Calculated properties

1. CaCuSnS2 in P4/nmm: r2SCAN E_f -0.81 eV/atom
2. tetragonal Rh₂Ru₂Cr in No. 139: r2SCAN E_f -0.03 eV/atom